When Cu2As deposited on AlGaN2 (000-1) is calculated with r2SCAN with HSE06 band edges (remark: this method failed its lab check), the n-type SBH is 3.56 eV and the p-type SBH is 0.62 eV.
We ran r2SCAN+rVV10 with HSE06 band edges on orthorhombic TiSi (001) deposited on hexagonal MoS2 (0001) (remark: this method failed a lab check: a barrier's change between two metals on one substrate) and found that its n-type SBH is 0.41 eV and its p-type SBH is 1.04 eV.
When Sn(100) on Ca-ended CaSnO3(010) (orthorhombic perovskite structure) is calculated with r2SCAN+rVV10 with HSE06 band edges, the n-type SBH is 0.35 eV.
When PtSi deposited on InAs (001) is calculated with r2SCAN with HSE06 band edges (remark: this method failed a lab check: a barrier's change between two contacts on one III–V crystal; this method failed a lab check: a barrier's change between two nitrides or other such compounds on Si or Ge), the n-type SBH is -0.38 eV and the p-type SBH is 0.63 eV.
We ran r2SCAN+rVV10 with HSE06 band edges on hexagonal NbN (10-11) deposited on orthorhombic Sb2Se3 (100) (remark: this method failed a lab check: a barrier's change between two metals on one substrate) and found that its n-type SBH is 0.11 eV and its p-type SBH is 1.23 eV.
When VNi2Ga deposited on α-Ga2O3 (0001) is calculated with r2SCAN with HSE06 band edges (remark: this method failed its lab check), the n-type SBH is 0.84 eV and the p-type SBH is 3.79 eV.
We ran r2SCAN+rVV10 with HSE06 band edges on the Co (0001)/LaInO3 (100) interface and found that its n-type SBH is 1.61 eV.
We ran r2SCAN+rVV10 with HSE06 band edges on the Tl (0001)/SnO2 (110) interface and found that its n-type SBH is -0.46 eV.
When hexagonal Hf3Al3C5 (0001) deposited on rhombohedral BaTiO3 (11-20) is calculated with r2SCAN+rVV10 with HSE06 band edges (remark: this method failed a lab check: a barrier's change between two metals on one substrate), the n-type SBH is 0.25 eV and the p-type SBH is 3.42 eV.
We ran r2SCAN+rVV10 with HSE06 band edges on C2/m CuAl(10-1) on R-3c AlF3(0001) (remark: this method failed a lab check: a barrier's change between two metals on one substrate) and found that its n-type SBH is 3.36 eV and its p-type SBH is 7.38 eV.
We ran r2SCAN with HSE06 band edges on YAg on AlGaN2(10-10) (remark: this method failed its lab check) and found that its n-type SBH is 2.09 eV and its p-type SBH is 2.10 eV.
When a-B0.9P0.1O1.6 in contact with Ge7Sn is calculated with r2SCAN with hybrid band edges (remark: a learned potential made the glass; this method failed its lab check), the conduction band offset (CBO, B0.9P0.1O1.6 minus Ge7Sn) is 4.741 eV and the valence band offset (VBO, barrier for holes from Ge7Sn into B0.9P0.1O1.6) is 5.752 eV.